First-principles data

According to PET-OMat-S (machine-learned potential), Cs2NiRhS4 (P2/c) (SL with (m, n) = (2, 2)) has a formation energy of -0.56 eV per atom.
According to TM, Zr2B (R-3m) (remark: doubtful: it includes the strain energy of another functional's geometry) has a formation energy of -0.53 eV per atom.
At the rMS-RPBEl level, WRe4Al (F-43m) (remark: doubtful: it includes the strain energy of another functional's geometry) shows a formation energy of 0.28 eV per atom.
At the DFT-PBEsol level, rock-salt TiN shows a formation energy of -1.96 eV per atom. Experimentally, it has a formation enthalpy of -336 kJ/mol (NaCl type, 298 K).
According to r2SCAN+rVV10, MoNi3Pd4 (P-4m2) (remark: doubtful: it includes the strain energy of another functional's geometry) has a formation energy of 0.06 eV per atom.
According to DFT-HSE06, MgHgS2 (I-42d) has a formation energy of -0.88 eV per atom.
At the PET-OMat-S (machine-learned potential) level, LaCoSi3 (I4mm) shows a formation energy of -0.68 eV per atom.
At the DFT-r2SCAN level, Cd2Mg4S2Te3Se (Cm) shows a formation energy of -1.07 eV per atom.